crystal & symmetry & case & theory & remark & result \\
\hline
silicon vacancy near the interface of SiO2 with the two polar faces of 4H-SiC in model 3 & - & 0.6 Å into the 4H-SiC from interface 1, the Si face, (0001), of 4H-SiC against SiO2, at a site bonded to 3 C + 1 O & r²SCAN & one site in one model; includes a wider rearrangement of the stack; the same calculation in HSE06 missed its lab check & transition level above valence band of 4H-SiC (-2/-3) 2.59 eV \\
the reaction H2O* → OH* + H* on Rh(211) precovered with 2.8 CH2CHCH2 per nm² & - & 1.07 nm² cell & rev-vdW-DF2 & this method missed its lab check on clean surfaces' barriers & activation barrier from the adsorbed reactant 0.71 eV; reverse activation barrier from the separately adsorbed products 0.96 eV; energy of the transition state less that on the clean surface, both relative to the gas 0.27 eV \\
monoclinic Ga2O3 & - & H_i-Li_Ga, charge 0, at a 4-fold site of Ga, C1 symmetry, local vibrational mode: the 2nd highest of 2, a bend or wag of H across its bond to O & r²SCAN & a nearby empty level may soften the modes too much; may lie within the host's longitudinal optical band & isotope shift of the harmonic wavenumber (⁶Li in place of ⁷Li at the defect's Li) 4.7 cm-1 \\
monoclinic HfO2 & P2_1/c, #14 & V_O-Ti_Hf, on the O site with 3 Hf neighbours at a mean 2.08 Å, net spin 1 μB at charge +1 and 2 μB at charge 0 & DD-r2SCAN & such values missed their lab check & vertical emission energy if radiative (electron capture at charge +1) 0.90 eV; vertical photoionization energy (electron release from charge 0) 3.09 eV \\
a-In–Ga–Zn–O with cation ratio In:Ga:Zn = 5:1:6 & - & Zn atom (bonded to 3 O and 1 H; to 4 O without the defect; 1.92 Å from the defect) at an O vacancy holding two H (charge 0; as two H on metals; the missing O was bonded to 4 Zn; nearest metals Zn at 1.9 Å, Zn at 1.9 Å, Zn at 1.9 Å, Zn at 2.2 Å and Ga at 3.5 Å) & r²SCAN & not checked against measurements; a learned potential made the glass; with the core hole its sign may differ & initial-state Zn 1s binding-energy shift (relative to its element's mean in the defect-free film) 1.11 eV; initial-state Zn 1s binding-energy shift (relative to the same atom without the defect) 0.68 eV \\
loss of one O atom from adsorbed HCOOH to the Ru(10-15) surface, leaving CHOH* and O*, at an oxygen precoverage of 8.9 atoms per nm² & - & 1.35 nm² cell & harmonic transition-state theory on r2SCAN+rVV10//rev-vdW-DF2 & the same calculation in rev-vdW-DF2 missed its lab check on clean surfaces' barriers; the layer rearranges into a higher form than its reference, and a lower one may exist; the barrier may be too high, as the path starts above the reactants' lowest state; the search may have missed a lower arrangement of the layer & log10 of the backward rate constant in s⁻¹ (300 °C, per site at unit coverages) 4.0 \\
alpha-cristobalite SiO2 (101) surface carrying 4.9 × 10¹⁴ single silanols/cm² & - & band of the antisymmetric deformation of CH3 bonded to Si (6 modes per cell) at the reacting site before the step O-SiMe3* + SiCl4 → O-SiCl3* + SiMe3Cl (earlier: SiMe3(NMe2) binds at O-H and loses NMe2 as HNMe2), 1.6 nm² cell & HSE06-D3(BJ) & not checked against measurements & infrared intensity (per cell, field normal to the surface) 10 km/mol \\
K substituting for W in amorphous WSi2 & - & mean over sites & PBEsol on r2SCAN geometries & not checked against measurements; a learned potential made the glass; some hops differ from the host atom's; only 2 sites gave a value; sites were chosen for an easy hop of the host's atom & binding energy to a neighbouring W vacancy (positive if they attract) 2.23 eV \\
m-ZrO2 & - & N_O-Cl_O, charge +1, spin 1/2, on the O site with 3 Zr at a mean 2.09 Å and the O site with 3 Zr at a mean 2.09 Å, about C1 symmetry, nucleus: O with 3 Zr at 2.10 to 2.13 Å, 2.72 Å from the atom with the most spin & PBEsol on HSE06 geometries & this charge is never the stable one & isotropic ¹⁷O hyperfine coupling a -16.5 MHz; axial ¹⁷O hyperfine coupling b (A∥ = a + 2b) -8.09 MHz; quadrupole coupling eQVzz/h of ¹⁷O 1.37 MHz; net spin on the atom (in its Voronoi cell) 0.053 electrons \\
reaction Mo(CH2CHCH2)Cp(CO)2* → Mo(CH2CHCH2)(CO)2* + (Cp)* on Mo(321) precovered with 1.8 (Cp) per nm² & - & 1.67 nm² cell & harmonic transition-state theory on optB88-vdW//rev-vdW-DF2 & the same calculation in rev-vdW-DF2 missed its lab check on clean surfaces' barriers; an adsorbate's ring lies on the surface, and has nearly left its metal; it may split as it lands; the barrier may be far too high, as the path may not begin at the reactant's lowest pose; a lower path, on which other bonds change too, may exist; only an estimate, as no saddle converged; may be too fast, as any rise to the separated fragments isn't counted & log10 of the forward rate constant in s⁻¹ (200 °C) -35.2; log10 of the forward rate constant in s⁻¹ (300 °C) -26.3; log10 of the forward rate constant in s⁻¹ (400 °C) -20.1 \\
diamond cubic Si & - & O_i-Te_Si, net spin 0 μB at charge +2 and 1 μB at charge +1 & HISS & this method missed its lab check & transition level above valence band (+2/+1) 1.05 eV; transition level below conduction band (+2/+1) 0.37 eV \\
6-atom Pt cluster on the β-Si3N4(10-10) surface terminated by 4.5 NH2 and 4.5 NH per nm² & - & unreacted with the surface & GGA-PBEsol & the same calculation in r2SCAN+rVV10 missed its lab check; an atom lies within the surface; a lower flat form between the capping groups may have been missed; rests on an intact structure that is metastable against reacting with the surface; the flat form isn't level & energy of the heaped or upright form less the flat-lying form 0.22 eV \\
diamond-cubic Ge & Fd-3m, #227 & S_Ge-Bi_Ge, net spin 0 μB at charge +1 and 1 μB at charge 0 & HISS & it has rearranged away from the named sites; one charge is never the lowest (negative U); from an extrapolated curve; such values missed their lab check & relaxation energy (charge 0, from the geometry of charge +1) 0.19 eV; Huang Rhys factor (charge 0, from the geometry of charge +1) 17 \\
NbN & Fm-3m & under a constant hydrostatic pressure of 4 GPa, in tension along [111], other stresses relaxed, stress and strain counted from the hydrostatic state & GGA-PBEsol & in r2SCAN the structure is unstable, or nearly so, even before it's strained & true tensile stress (at 57.5% tensile strain) 105.7 GPa; true tensile stress (at 60% tensile strain) 103.5 GPa \\
a Si vacancy with added 2 H near the interface of amorphous SiO2 on amorphous InGaZnO4 & - & 1.8 Å into the amorphous SiO2 from interface 1 & r²SCAN & one site in one model; this method missed its lab check & O-H bond length (charge state +2) 0.995 Å; harmonic O-H stretch wavenumber (charge state +2) 3119 cm-1; anharmonic O-H stretch wavenumber (charge state +2) 2748 cm-1; harmonic O-D stretch wavenumber (charge state +2) 2271 cm-1; anharmonic O-D stretch wavenumber (charge state +2) 2078 cm-1 \\
third transition state in the aqueous cleavage of the Si-Si bond of SiH2-Si on an edge of a ten-atom cage cut from silicon and capped with H, as on a (100) face (a cluster model of silicon) by HF & - & 3 further explicit waters, etchant at 1 mol/L, associative path; at this point: H transfer & ωB97M-V/SMD//B3LYP-D4 & - & Si-Si Wiberg bond order (bond to the leaving group) 0.05; intrinsic atomic orbital charge on the central Si 0.90 e; intrinsic atomic orbital charge on the leaving Si -0.21 e \\
a-In–Ga–Zn–O with cation ratio In:Ga:Zn = 1:3:6 & - & O atom (neighbours Ga at 1.94 Å (which has 4 O), Zn at 2.00 Å (5 O), Zn at 2.03 Å (4 O), In at 2.17 Å (5 O); 2.52 Å from the defect) at an O vacancy (charge +2; the missing O was bonded to 1 In, 1 Ga and 2 Zn; nearest metals Ga at 2.2 Å, Zn at 2.2 Å, Zn at 2.3 Å, In at 2.5 Å and Zn at 2.9 Å), 1 eV broadening, energy scale calibrated to ZnO's measured peak & LAK with a full core hole on r2SCAN geometries & such values missed their lab check; a learned potential made the glass & onset of the O K-edge absorption (where the cross-section reaches 0.25 Mb) 532.27 eV; centroid of the O K-edge absorption (over 528 to 548 eV) 538.43 eV; peak energy of the O K-edge absorption (1st of 3 peaks) 533.8 eV; peak energy of the O K-edge absorption (2nd of 3 peaks) 535.2 eV; peak energy of the O K-edge absorption (3rd of 3 peaks) 543.6 eV \\
GeH(OH)2-GeH3 germanium cluster model with its Ge-Ge bond oxidized by H2O2 and F⁻ in aqueous solution & - & 3 further explicit waters, etchant at 1 mol/L, its parts already together, multistep oxidation & LC-ωPBE-D3(BJ)/SMD//B3LYP-D4 & this method missed its lab check & Gibbs energy of the reactant complex relative to the separated reactants (25 °C) 18.3 kJ/mol; Gibbs energy of the first transition state relative to the separated reactants (Ge-O forms and 2 H transfers, 25 °C) 73.3 kJ/mol; Gibbs energy of the intermediate relative to the separated reactants (adduct, 25 °C) 61.0 kJ/mol; Gibbs energy of the second transition state relative to the separated reactants (Ge-O forms, Ge-Ge breaks, O-O breaks and H transfer, 25 °C) 153.8 kJ/mol; Gibbs energy of the product complex relative to the separated reactants (25 °C) -368.1 kJ/mol \\
the first transition state in the aqueous cleavage of the Si-N bond of Si(NH2)(OH)2-N(SiH3)2 (a cluster model of silicon nitride) by HF with H3PO4 & - & 3 further explicit waters, etchant at 1 mol/L, its parts already together, associative path; at this point: Si-F forms and H transfer & ωB97M-V/SMD//B3LYP-D4 & - & Si-N Wiberg bond order (bond to the leaving group) 0.77; intrinsic atomic orbital charge on the central Si 1.85 e; intrinsic atomic orbital charge on the leaving N -1.34 e; Si-F Wiberg bond order (forming bond) 0.13 \\
amorphous InGaZnO4 surface carrying 6.9 × 10¹⁴ OH/cm² & - & band of the O-H stretch of hydrogen-bonded OH bonded to In and Zr (one mode per cell) at the reacting site before the step O-ZrCl3* + H2O → O-ZrCl2(OH)* + HCl (earlier: ZrCl4 binds at O-H and loses Cl as HCl), 1.2 nm² cell & GGA-PBEsol & not checked against measurements; one small patch, and a learned potential made the glass; other bonds also changed, which the equation doesn't show & infrared intensity (per cell, field normal to the surface) 530 km/mol \\
Si dangling bond (backed by two O and one Si) with added NH2 near the interface of SiO2 on Si0.75Ge0.25(110) strained to Si & - & 1.4 Å into the amorphous SiO2 from interface 1 & r²SCAN & one site in one model; this method missed its lab check & N-H bond length (charge state 0) 1.011 Å; harmonic N-H stretch wavenumber (charge state 0) 3565 cm-1; anharmonic N-H stretch wavenumber (charge state 0) 3419 cm-1; harmonic N-D stretch wavenumber (charge state 0) 2605 cm-1; anharmonic N-D stretch wavenumber (charge state 0) 2527 cm-1 \\
Al6Re & Cmcm & stoichiometric crystal & r2SCAN + transition-state theory with r2SCAN vibrations & this method missed its lab check on diffusion in compounds; a lower path may exist & Arrhenius activation energy at 300 °C of the net-transport (not tracer) diffusivity of Re (along a) 3.93 eV; log10 of the net-transport (not tracer) diffusivity of Re in cm²/s at 100 °C (along a) -51.5; log10 of the net-transport (not tracer) diffusivity of Re in cm²/s at 300 °C (along a) -33.1; log10 of the net-transport (not tracer) diffusivity of Re in cm²/s at 400 °C (along a) -27.9; prefactor of the net-transport (not tracer) diffusivity of Re (along a) 30 cm²/s; activation volume of the net-transport (not tracer) diffusivity of Re (along a) -0.99 atomic volumes \\
hydroxylated alpha-phase Al2O3 (0001) with 15.3 × 10¹⁴ bridging OH groups per cm² & - & C atom (in a molecule with no bond to the surface; bonded to 3 H and C; one of 6 alike) of intact adsorbed W(NtBu)2(NMe2)2, coverage 0.73 per nm² & r2SCAN on r2SCAN+rVV10 geometries & - & Bader charge of C (ground state) -0.02 e; Bader charge of C (with the core hole, counting its charge) -1.08 e; adsorbate's gain of Bader electrons with the core hole (which overstates the charge transfer) 0.06; range of the initial-state C 1s shifts over the like atoms (highest less lowest) 0.17 eV \\
the reaction Al(N(CH3)2)Cl* → AlCl* + N(CH3)2* on Al-terminated D023-ZrAl3(110) & - & - & harmonic transition-state theory on optB88-vdW//rev-vdW-DF2 & the same calculation in rev-vdW-DF2 missed its lab check on barriers & log10 of the forward rate constant in s⁻¹ (200 °C) 4.1; log10 of the forward rate constant in s⁻¹ (300 °C) 5.7; log10 of the forward rate constant in s⁻¹ (400 °C) 6.9; log10 of the backward rate constant in s⁻¹ (300 °C, per site at unit coverages) 7.2 \\
bare Ir(111) & - & band of the antisymmetric C-H stretch of CH2 bonded to C and Ir (one mode per cell) at the reacting site after the step ZnEt* → Zn* + Et* (earlier: ZnEt2 dissociates at its bond to Et), 1.0 nm² cell & rev-vdW-DF2 & not checked against measurements; the product may have lower forms & infrared intensity (per cell, field normal to the surface) 0.0 km/mol \\
2×1-reconstructed H-terminated diamond (001) & - & reaction NH2(g) + H* → NH3(g) (abstraction by a radical) at a surface C atom, 1.01 nm² cell & HSE06-D3(BJ)//r2SCAN+rVV10 & not checked against measurements & adsorption energy before reaction (negative if bound) -0.14 eV; reaction energy (from the separated reactants to the separated products) -0.22 eV; reaction energy (from the separated reactants to the adsorbed products, before desorption) -0.45 eV; desorption energy of the gaseous product 0.23 eV \\
4H-SiC & P6_3mc, #186 & Pt_i, 4H polytype, charge -1, spin 1/2, about C1 symmetry, nucleus: Si with 4 C at 1.79 to 1.90 Å, 2.75 Å from the atom with the most spin & DD-PBE0 on HSE06 geometries & - & net spin on the atom (in its Voronoi cell) 0.043 electrons \\
reaction SiH3N(CH3)2* → N(CH3)2* + SiH3* on Co/Si-terminated CoSi(100) precovered with 3.2 Me-amd per nm² & - & 1.56 nm² cell, Me-amd: N,N'-dimethylacetamidinate & optB88-vdW//rev-vdW-DF2 & the same calculation in rev-vdW-DF2 missed its lab check on clean surfaces' barriers; the layer has a lower arrangement that the search missed; only an estimate, as no saddle converged; the clean surface's cell may differ in width & energy of the transition state less that on the clean surface, both relative to the gas 2.23 eV \\
AlSb & F-43m & Ge on Al's site at the Sb core of the 30° Shockley partial, Burgers vector 1/6⟨112⟩, line along ⟨110⟩, glide plane (111), core structure: glide set, with its core atoms paired along the line, one defect per 17.5 Å of line & r²SCAN & not checked against measurements; includes the potential of a charged line, which depends on the cell & transition level above the bulk valence band (+1/-1, at the core) 0.56 eV \\
AlP & F-43m, #216 & interstitial Zn at the Al core of the 30° Shockley partial, Burgers vector 1/6⟨112⟩, line along ⟨110⟩, glide plane (111), core structure: glide set, with its core atoms paired along the line, one defect per 15.5 Å of line & HSE06 on r2SCAN geometries & the same calculation in r2SCAN missed its lab check in Si; includes the potential of a charged line, which depends on the cell & binding energy to the dislocation (positive if they attract, charge +2) 1.22 eV \\
Ta4N3 & I4/mmm, #139 & interstitial C (C_i) diffusion, on the way C takes a site of N and pushes that atom out, in the fastest direction, within the (001) plane & r2SCAN + harmonic transition-state theory & not checked against measurements; a lower path may have been missed & log10 of the diffusivity in m²/s (100 °C) -62.6; log10 of the diffusivity in m²/s (400 °C) -37.0; log10 of the diffusivity in m²/s (800 °C) -25.1; activation energy of diffusion (Arrhenius slope at 400 °C) 4.25 eV; log10 of the diffusion prefactor D0 in m²/s (400 °C) -5.2 \\
Sc-doped m-ZrO2 (P21/c), 12.5 cat% Sc, with 3.12% compensating O vacancies & - & clamped to the polar phase's (001) plane at +2% biaxial strain, in its own lowest orientation, one quasi-random Zr28Sc4O62 cell & LDA & not checked against measurements & mean static permittivity (at fixed strain) 18.6; static permittivity normal to the film (at fixed strain, with its long axis in the film's plane and its twofold axis in the film's plane) 20.5; mean optical permittivity 5.16; lowest principal static permittivity (at fixed strain) 16.0; middle principal static permittivity (at fixed strain) 19.2; highest principal static permittivity (at fixed strain) 20.5 \\